Calculated properties

Within LAK, AlGaLi$_4$Rh$_2$ (P$\bar{4}$m2) is found to have a volume of 14 Å³/atom.

TiRuRhAl (F-43m) was studied in vdW-DF-cx, where its density of states within about 0.4 eV of the Fermi level equals 0.154 states/eV per atom.

Neutral antisite P on the Au sublattice (P$_{Au}$) in AuPSr (I$\bar{4}$m2) (periodic cell with 30 atoms) was studied in DFT (r2SCAN), where its mean outward shift of the defect site's first shell of neighbours equals 0.087 Å and its largest shift of a host atom equals 0.267 Å.

A sheet of CdI2 (R-3m) (2 layers) was studied in DFT (LDA), where its electron affinity equals 4.0 eV.

Within hybrid DFT (HSE06), the neutral Al vacancy (V$_{Al}$) (6-fold site) in Al$_5$Ba$_4$GaSr (P$\bar{6}$m2) (periodic cell with 33 atoms) is found to have a density of states within about 0.4 eV of the Fermi level of 0.564 states/eV per atom.

Within PBEsol+DMFT, MnFe2C (P21/c) is found to have a largest lasting moment of a d shell in the paramagnet of 0.594 μB, a largest instantaneous moment of a d shell of 2.075 μB and a mass enhancement of the quasiparticles of 1.654.

Within SCAN, Hf$_2$NiSi$_2$ (P4/mbm) is found to have a density of states within about 0.4 eV of the Fermi level of 0.363 states/eV per atom.

AgLaO$_8$SSe (P3m1) was studied in SCAN+rVV10, where its median energy of the optical transitions equals 10.00 eV.

The (001) surface of CaNiSi2 (Cmcm) (7.8 Å film) was studied in DFT (LDA), where its density of states within about 0.2 eV of the Fermi level equals 0.527 states/eV per atom.

A (110) slab of AlGaSb$_2$ (I$\bar{4}$2d) (13.0 Å thin film) was studied in DFT-PBEsol, where its electron affinity equals 4.1 eV.

AlGa3Sb4O16 (C2) was studied in DFT-PBEsol, where its energy of mixing from GaSbO4 and AlSbO4 in the Pnc2 structure equals 1.138 meV/atom.

Pd substituting for Rh in BaRhB (P4/nmm) (1 in 8) was studied in DFT (r2SCAN), where its lattice constant a equals 3.901 Å, its lattice constant c equals 9.849 Å, its mean distance from the doped site to its 4 nearest neighbours equals 2.194 Å and its change in volume per atom equals -0.445 %.

The neutral Se vacancy (V$_{Se}$) (next to 3 In) in a sheet of InSe$_2$ (In-rich environment, 24 atoms per supercell) was studied in DFT (LDA) (remark: doubtful: it includes the strain energy of another functional's geometry), where its formation energy equals 1.3 eV.

Ca$_3$FeO$_4$ (Pm$\bar{3}$m) was studied in DFT-PBEsol (remark: doubtful: the cell and its end members may not have kept one structure), where its energy of mixing from CaO and FeO in the Fm-3m structure equals 91.24 meV/atom.

AlBa$_2$Ca$_4$Pb (P$\bar{1}$) was studied in PET-OMat-S (machine-learned potential), where its bulk modulus equals 20 GPa.

CaFe$_3$LaO$_9$Sr (P3m1) was studied in vdW-DF-C09 (remark: doubtful: it includes the strain energy of another functional's geometry), where its formation energy equals -2.5 eV/atom.